Simulation summary

| Crystal | Symmetry | Case | Functional | Remark | γ<sub>surf</sub> [J/m^2] |
|---|---|---|---|---|---|
| orthorhombic BeSiN2 | Pna21 | (100) surface, 5.0 Å film | DFT-PBEsol | - | 2.22 |
| (110)-oriented cubic AlMgNiRu surface | F-43m | 12.6 Å thick film | HSE12 | doubtful: it includes the strain energy of another functional's geometry | 2.04 |
| (110)-oriented tetragonal AuIr<sub>2</sub>Zn<sub>3</sub> surface | P4/mmm | 8.7 Å thick film | DFT-PBEsol | - | 1.65 |
| (100)-oriented tetragonal FeRu<sub>2</sub>V<sub>5</sub> surface | I4/mmm | 8.3 Å thick film | DFT-r2SCAN | - | 2.99 |
| Pd2Bi | Cmc21 | (110) surface, 10.1 Å film | DFT-HSE06 | doubtful: it includes the strain energy of another functional's geometry | 0.70 |
| (11-20)-oriented trigonal Cd<sub>2</sub>SSe<sub>2</sub>Zn surface | P3m1 | 8.3 Å thick film | DFT-HSE06 | - | 0.32 |
| Hf6PtSe2 | P-62m | (10-10) surface, 6.4 Å film | SCAN+rVV10 | doubtful: it includes the strain energy of another functional's geometry | 1.52 |
| (110)-oriented tetragonal Cu<sub>5</sub>La<sub>4</sub>Y surface | P4/mmm | 10.0 Å thick film | DFT-r2SCAN | - | 0.84 |
| Fe3Ga2 | R-3m | (10-11) surface, 6.7 Å film | PBEsol+SOC | - | 1.99 |
| (010)-oriented monoclinic Mg<sub>13</sub>Mn surface | C2/m | 8.7 Å thick film | DFT-PBEsol | not the ground state | 0.85 |
| (100)-oriented orthorhombic Ag<sub>4</sub>Ge<sub>2</sub>Sr surface | Cmmm | 6.6 Å thick film | DFT-PBEsol | - | 1.03 |
| (110)-oriented tetragonal AuV<sub>8</sub> surface | I4/mmm | 18.8 Å thick film | vdW-DF3-opt1 | doubtful: it includes the strain energy of another functional's geometry | 3.30 |
| (010)-oriented monoclinic CdInLiSe<sub>3</sub> surface | Cm | 10.5 Å thick film | DFT-PBEsol | - | 0.38 |
| (10-10)-oriented hexagonal In<sub>3</sub>Ir<sub>2</sub>Mg<sub>3</sub>Pt surface | P-62m | 6.6 Å thick film | PET-OMat-S (machine-learned potential) | - | 1.06 |
| (11-20)-oriented rhombohedral Rh<sub>4</sub>ScZnZr<sub>2</sub> surface | R-3m | 6.7 Å thick film | DFT-r2SCAN | - | 1.78 |
| (010)-oriented monoclinic HgSSe<sub>2</sub>Zn<sub>2</sub> surface | Cm | 6.0 Å thick film | PET-MAD-S 1.6 (machine-learned potential) | - | 0.39 |
| TlGaO2 | Ima2 | (010) surface, 12.0 Å film | DFT-HSE06 | - | 0.77 |
| (11-20)-oriented hexagonal MoN<sub>2</sub> surface | P-6m2 | 5.8 Å thick film | PET-OMat-S (machine-learned potential) | - | 2.50 |
| (100)-oriented tetragonal GeLi<sub>2</sub>S<sub>4</sub>Sr surface | I-42m | 6.5 Å thick film | SOGGA | doubtful: it includes the strain energy of another functional's geometry | 0.46 |
| (100)-oriented orthorhombic IrRu<sub>3</sub> surface | Pmmn | 8.5 Å thick film | MACE-MPA-0 (machine-learned potential) | - | 2.63 |
| Sr2Bi2O2Te3 | C2/m | (010) surface, 6.4 Å film | DFT-PBEsol | - | 0.68 |
| Co2Zn2Ga | P4/mbm | (100) surface, 8.8 Å film | PET-OMat-S (machine-learned potential) | - | 1.61 |
| (001)-oriented monoclinic O<sub>6</sub>Si<sub>2</sub>V surface | C2/c | 5.0 Å thick film | DFT-r2SCAN | - | 1.62 |
| (11-20)-oriented hexagonal ClHNiO surface | P6<sub>3</sub>mc | 5.0 Å thick film | HISS | doubtful: it includes the strain energy of another functional's geometry | 0.47 |
| (110)-oriented CsCl-type LiTl surface | - | 7.2 Å thick film | r2SCAN+SOC | - | 0.50 |
| Zn2SiO4 | I-42m | (100) surface, 9.4 Å film | DFT-PBEsol | - | 0.89 |
| (101)-oriented tetragonal MoRh<sub>4</sub>Zr<sub>5</sub> surface | P4/mmm | 12.9 Å thick film | DFT-r2SCAN | - | 2.33 |
| (10-11)-oriented trigonal Al<sub>2</sub>Cu<sub>3</sub>Pd<sub>4</sub> surface | P-3m1 | 9.9 Å thick film | r2SCAN+SOC | doubtful: it includes the strain energy of another functional's geometry | 1.98 |
| (10-10)-oriented hexagonal GeOsSc surface | P-62m | 6.0 Å thick film | DFT-r2SCAN | - | 2.29 |
| (11-20)-oriented hexagonal CuSnZr surface | P-6m2 | 4.4 Å thick film | PET-MAD-S 1.6 (machine-learned potential) | - | 1.50 |
| (001)-oriented orthorhombic GePtYb surface | Pnma | 3.7 Å thick film | DFT-HSE06 | doubtful: it includes the strain energy of another functional's geometry | 0.98 |
| (11-20)-oriented trigonal Co<sub>2</sub>P<sub>2</sub>Ti surface | P-3m1 | 5.4 Å thick film | PET-OMat-S (machine-learned potential) | - | 1.82 |